{"formula": "orthorhombic Cs4Cu2SbBi", "sg": "Amm2, No. 38", "xc": "PBEsol+D3(BJ)", "computed largest Eg near the Fermi energy [eV]": 0.876, "computed energy gap between occupied and unoccupied states [eV]": 0.876}